First-principles data

We ran RPBE on Cu substituting for Si at the tetragonal WSi2(110)/Ti-terminated TiN(111) coincidence interface (Γ = 1/0.71 atoms/nm², 4:9 interface supercell, twisted by 0.2°, TiN lattice strained 1.2% and 0.4%) (remark: not checked against measurements; an idealized interface, with no sites tried inside the TiN) and found that its E_seg at the most stable segregation site, relative to a substitutional site in bulk WSi2 (negative if bound) is -0.02 eV.
We ran RPBE//r²SCAN+rVV10 on the reaction O-AlMe2* + N2O → O-AlMe(OMe)* + N2 (oxidant's insertion; following O-H* + AlMe3 → O-AlMe2* + CH4; the grafted Al is bonded to one O and one OH of the surface) on hydroxylated alpha-Al2O3 (0001) surface with 15.3 bridging OH groups per square nanometre (1.37 nm² supercell) (remark: not checked against measurements) and found that its activation energy from the adsorbed state is 1.73 eV, its E_TS relative to separated reactants is 1.78 eV, its reverse reaction barrier relative to the adsorbed product state is 4.46 eV and its effective energy barrier including the desorption step (largest climb from any state to any later state) is 1.78 eV.
We ran DFT-r2SCAN on an O atom (bonded to 2 Ga and 1 Zn; 3.22 Å from the defect) at an O vacancy (charge +2; the missing O was bonded to 2 Ga and 2 Zn; nearest metals Ga at 2.2 Å, Ga at 2.4 Å, Zn at 2.5 Å, Zn at 2.8 Å and Ga at 3.4 Å) in gallium zinc oxide (amorphous, 5 Ga per 1 Zn) (remark: such values missed their lab check; a learned potential made the glass) and found that its ¹⁷O quadrupolar coupling constant C_Q is 4.79 MHz and its asymmetry parameter of the nuclear quadrupole interaction is 0.50.
We ran rev-vdW-DF2 on solid C6H18AsCl2NSi2 (SMILES C[Si](C)(C)N([As](Cl)Cl)[Si](C)(C)C) (molecular crystal, space group P-1, 2 formula units per primitive cell) (remark: this method missed its lab check on differences between like compounds; melting and decomposition are ignored; this functional's sublimation energies depend on the pseudopotentials) and found that its log10 of the 25 °C saturation vapor pressure in Pa is -0.8, its log10 of the 50 °C saturation vapor pressure in Pa is 0.5, its log10 of the 100 °C saturation vapor pressure in Pa is 2.5, its log10 of the 150 °C saturation vapor pressure in Pa is 4.1 and its temperature at which the vapour pressure of the solid reaches 1 Torr is 362 K.
When an In atom (neighbours O at 2.15, 2.20, 2.26, 2.32 and 2.38 Å; H at 1.80 Å; nearest metal In at 3.33 Å; 1.8 Å from the defect) at an O vacancy holding one H (charge +1; as H on metal; the missing O was bonded to 4 In; nearest metals In at 2.0 Å, In at 2.4 Å, In at 2.5 Å, In at 2.6 Å and In at 3.4 Å) in amorphous In2O3 is calculated with DFT-r2SCAN (remark: not checked against measurements; a learned potential made the glass; without the cell's charged background, about 0.2 eV higher per unit of positive charge; with the core hole its sign may differ), the initial-state indium 1s core-electron binding energy minus its mean value in the film without defects is 0.29 eV and the initial-state chemical shift of the In 1s XPS binding energy from the same atom's defect-free value is 0.28 eV.
When a C vacancy near the interface of SiO2 on the polar faces of 4H-SiC (model 3) (0.7 Å into the 4H-SiC from interface 2, the C face, (000-1), of 4H-SiC against SiO2, at a site bonded to 4 Si, Fermi level at the VBM of 4H-SiC, against graphite) is calculated with DFT-r2SCAN (remark: one site in one model; the defect moves or rebonds away from this site; includes a wider rearrangement of the stack; not checked against measurements), the ΔE_f, charge state 0 is 2.02 eV.
We ran r²SCAN ΔSCF on r²SCAN+rVV10 geometries on a C atom (bonded to 3 H and N; one of 8 alike) of intact adsorbed Ti(NMe2)4 on pristine GaN(10-10) (surface concentration Γ = 1.01 nm⁻²) (remark: its lab check passed, but had no case like this; partly dissociated, with a bond stretched by over 18%) and found that its E_B(C 1s) (adsorbate-free surface E_vac = 0, calibrated to one experimental line) is 290.63 eV.
When migration of the chromium interstitial in gallium phosphide (path: the lowest for long-range travel, charge +1) is calculated with DFT-HSE06 (remark: not checked against measurements), the lowest principal value of the elastic dipole difference, saddle point minus orientation-averaged ground state (positive = expansive) is -0.2 eV, the intermediate principal value of the saddle-point elastic dipole tensor relative to the orientation-averaged ground state (positive = expansive) is 4.3 eV and the max. principal value of the migration dipole tensor, transition state minus orientational average of the ground state (> 0 for expansion) is 4.3 eV.